Calculations on the (11-20) surface of GaAlO3 in R-3 (7.3 Å film) with GGA-PBEsol yield an E_vac − E_VBM of 7.07 eV.

With HSE06@PBE, we obtain for an ultrathin sheet of boron nitride in P-6m2 (2 layers) (remark: doubtful) an E_vac − E_VBM of 6.68 eV.

Calculations on the (11-20) surface of InAlSb2 in R3m (8.9 Å film) with LDA yield an E_vac − E_VBM of 4.94 eV.

Calculations on an ultrathin sheet of tungsten(IV) selenide with GGA-PBEsol yield an E_vac − E_VBM of 5.15 eV.

With r2SCAN+rVV10, we obtain for an ultrathin sheet of monoclinic indium(II) selenide in C2/m (1 layer) an E_vac − E_VBM of 5.67 eV.

Calculations on Ti incorporated on the Hf sublattice (Ti(Hf)) in a sheet of hafnium(IV) selenide (1 in 12) with HSE yield an E_vac − E_VBM of 5.90 eV.

Calculations on the aluminum(III) oxide (11-20) surface in R-3 (7.2 Å film) with r2SCAN+D4 yield an E_vac − E_VBM of 7.57 eV.

Calculations on the bismuth oxytelluride (101) surface in I4/mmm (11.4 Å film) with PBE+D4 yield an E_vac − E_VBM of 3.89 eV.